With LDA, we obtain for Pd₅MnSb (P4/mmm, tetragonal) a frequency of the lowest Γ-point optical mode (negative values denote imaginary frequencies) of 103.4 cm⁻¹.
With MACE-MPA-0+D3(BJ) (machine-learned potential), we obtain for C₂H₆Hg₂O₆S₂ (C2/c, monoclinic) (at 1.5 GPa) a frequency of the lowest Γ-point optical mode (negative values denote imaginary frequencies) of 29.63 cm⁻¹.
With PBEsol, we obtain for CdTl₂GeO₄ (I4̄, tetragonal) a frequency of the lowest Γ-point optical mode (negative values denote imaginary frequencies) of -89.52 cm⁻¹, a mean high-frequency relative permittivity of 5.920, a mean long-wavelength refractive index of 2.433 and a signed birefringence (nε − nω) of -0.106.
Calculations on Ni₄LaCaAs₄ (P4/mmm, tetragonal) with PBEsol yield a frequency of the lowest Γ-point optical mode (negative values denote imaginary frequencies) of 33.74 cm⁻¹.
Calculations on Co3RhAl4 (Im-3m) with MACE-MPA-0 (machine-learned potential) yield a frequency of the lowest Γ-point optical mode (negative values denote imaginary frequencies) of 161.6 cm⁻¹.
With rVV10, we obtain for C6H7NTe3 (P21/m) a frequency of the lowest Γ-point optical mode (negative values denote imaginary frequencies) of -38.45 cm⁻¹.
Calculations on CaLaPS (R3̄m, rhombohedral) with PET-MAD-S 1.6 (machine-learned potential) yield a frequency of the lowest Γ-point optical mode (negative values denote imaginary frequencies) of 64.95 cm⁻¹.
Calculations on ZnRhMg₅ (P4/mmm, tetragonal) with HSE12s yield a frequency of the lowest Γ-point optical mode (negative values denote imaginary frequencies) of 98.96 cm⁻¹.
With MACE-MPA-0 (machine-learned potential), we obtain for Ga₅In₃P₅As₃ (Pmm2, orthorhombic) a frequency of the lowest Γ-point optical mode (negative values denote imaginary frequencies) of 38.36 cm⁻¹.
With PBEsol, we obtain for NbLa₄As₂Te (P2/m, monoclinic) a frequency of the lowest Γ-point optical mode (negative values denote imaginary frequencies) of -38.44 cm⁻¹.
With LDA, we obtain for an ultrathin sheet of Bi₂O₂ClBr (isotropic in-plane strain of -2%) a frequency of the lowest Γ-point optical mode (negative values denote imaginary frequencies) of 72.99 cm⁻¹.
Calculations on C₉H₅N (P1̄, triclinic) (at 1.5 GPa) with r²SCAN+D3(BJ) yield a frequency of the lowest Γ-point optical mode (negative values denote imaginary frequencies) of 37.73 cm⁻¹.
Calculations on SnScBaF (P4/nmm, tetragonal) with vdW-DF3-opt2 yield a frequency of the lowest Γ-point optical mode (negative values denote imaginary frequencies) of 57.51 cm⁻¹.
Calculations on AuZrP2 (P4/nmm) with MACE-MPA-0 (machine-learned potential) yield a frequency of the lowest Γ-point optical mode (negative values denote imaginary frequencies) of -74.30 cm⁻¹.
With SevenNet-l3i5 (machine-learned potential), we obtain for Y₄NO₃ (Pm3̄m, cubic) a frequency of the lowest Γ-point optical mode (negative values denote imaginary frequencies) of 161.1 cm⁻¹.
Calculations on In₂Ca₃O₆ (I4/mmm, tetragonal) with SevenNet-0 (machine-learned potential) yield a frequency of the lowest Γ-point optical mode (negative values denote imaginary frequencies) of -158.3 cm⁻¹.
With SevenNet-l3i5 (machine-learned potential), we obtain for RbKLiSb (P-6m2) a frequency of the lowest Γ-point optical mode (negative values denote imaginary frequencies) of 36.12 cm⁻¹.
With PET-MAD-S 1.6 (machine-learned potential), we obtain for ZnAt₂ (I4̄2d, tetragonal) (remark: doubtful: it relaxed to a cell whose proportions differ from the given one's by over 8%) a frequency of the lowest Γ-point optical mode (negative values denote imaginary frequencies) of 33.21 cm⁻¹.
With PET-OMat-S (machine-learned potential), we obtain for Tl₄Fe₅Mn (P4/mmm, tetragonal) (remark: doubtful: it relaxed to a cell whose proportions differ from the given one's by over 8%) a frequency of the lowest Γ-point optical mode (negative values denote imaginary frequencies) of 25.69 cm⁻¹.
Calculations on GaYIn (P6̄2m, hexagonal) with PET-MAD-S 1.6 (machine-learned potential) yield a frequency of the lowest Γ-point optical mode (negative values denote imaginary frequencies) of 65.87 cm⁻¹.
With PET-MAD-S 1.6 (machine-learned potential), we obtain for Cu₄PtNb (F4̄3m, cubic) a frequency of the lowest Γ-point optical mode (negative values denote imaginary frequencies) of 91.26 cm⁻¹.
With HSE06, we obtain for SnBePAs (Cc, monoclinic) a frequency of the lowest Γ-point optical mode (negative values denote imaginary frequencies) of 94.08 cm⁻¹.
Calculations on CuRbGeF₆ (P312, trigonal) with BEEF-vdW yield a frequency of the lowest Γ-point optical mode (negative values denote imaginary frequencies) of -44.70 cm⁻¹.
With PET-OMat-S (machine-learned potential), we obtain for Sn₂AlIn₂Mg (Ibam, orthorhombic) a frequency of the lowest Γ-point optical mode (negative values denote imaginary frequencies) of 20.84 cm⁻¹.